DFT results

| Compound | Case | Functional | Remark | Result |
|---|---|---|---|---|
| amorphous SiO$_2$ surface bearing 4.1 OH groups per nm² | reaction O-H* + SiH3(NSi2H6) → O-SiH2(NSi2H6)* + H2 (first ligand exchange), 1.45 nm² cell | r²SCAN+rVV10 | this method missed its lab check on barriers; one patch of a glass that a learned potential made | energy barrier measured from the adsorbed state 1.39 eV; TS energy vs. separated reactants 0.70 eV; backward barrier from the adsorbed products 2.11 eV; overall energy barrier including desorption (largest rise from any state to a later one) 1.39 eV |
| clean Si(001)-2×1 with rebonded SB steps | reaction SiH3Cl(g) → SiH2Cl* + H* (dissociative adsorption) at the two atoms of the upper terrace's last dimer (bare Si and bare Si), 4.73 nm² cell | rev-vdW-DF2//r²SCAN+rVV10 | r2SCAN+rVV10 missed its lab check on barriers; the steps were kept buckled, though a level form with spins is lower in some methods | energy barrier measured from the adsorbed state 0.19 eV; TS energy vs. separated reactants -0.19 eV; reverse barrier 1.77 eV; ΔE‡_overall, largest rise from any state to a subsequent one 0.19 eV |
| amorphous Si$_3$N$_4$ with 4.3×10¹⁴ cm⁻² NH$_2$ and 4.3×10¹⁴ cm⁻² NH | reaction N-H* + ZrCp(NMe2)3 → N-Zr(NMe2)3* + CpH (ZrCp(NMe2)3 = (cyclopentadienyl)tris(dimethylamido)zirconium), 1.16 nm² cell | rev-vdW-DF2//r²SCAN+rVV10 | r2SCAN+rVV10 missed its lab check on barriers; its edge-sharing tetrahedra may be unusually reactive; one patch of a glass that a learned potential made; the slab has a lower form | reaction barrier from the adsorbed state 1.45 eV; apparent activation energy relative to the separated reactants 0.47 eV |
| H/Si$_{0.5}$Ge$_{0.5}$(100)-(2×1) at a coverage of one H on each dimer atom | etch step (*Ge)(*GeH)(*Si)Si(OH) + H2O(g) → (*GeH)(*Si)Si(OH)2 + *GeH (H2O breaking the Si-Ge back bond), at the Si that starts bonded to O at 1.66, Si at 2.36, Ge at 2.40 and Ge at 2.47 Å, whose 2.40 Å bond breaks, 1.22 nm² cell | HSE06-D3(BJ)//r²SCAN+rVV10 with a ωB97M-V cluster correction | r2SCAN+rVV10 missed its lab check on barriers; one random arrangement of the alloy | activation energy E$_a$ with respect to the adsorbed reactant state 1.55 eV; E$_{TS}$ (relative to separated reactants) 1.08 eV; reverse barrier 1.29 eV |
| a-Al$_2$O$_3$ with an OH site density of 7.2 sites/nm² | reaction C4H11Si* + H* → C4H10 + H2Si* at a full inhibitor layer of butylsilane (bound by SiH3(nBu) + H* → SiC4H11* + H2; 2.7 per nm²), 1.11 nm² cell | r²SCAN+rVV10 | this method missed its lab check on layers' densities and losses; one patch of a glass that a learned potential made; the slab has a lower form | activation energy 1.78 eV; reaction energy ΔE, products in the adsorbed state -0.52 eV; ΔE$_{rxn}$ to the separated products 0.09 eV; desorption energy of the gaseous by-product 0.61 eV |
| otherwise clean germanium (001)-(2×1) surface | reaction SnCl3* → SnCl2* + Cl* (decomposition of an adsorbed fragment; the group's Cl moves to a surface Ge atom that is bonded to its site, and its Sn atom bonds to a surface Ge atom that is bonded to its site) at neighbouring atoms of two dimers in one row (Ge-SnCl3 and Ge-Cl), 2.56 nm² cell | r²SCAN+rVV10 | this method missed its lab check on barriers; the initial surface has a lower form; the reference surface relaxed to a lower form; the saddle covers only part of the step; the saddle may be that of another motion; the surface rearranged as it relaxed | activation barrier 0.08 eV |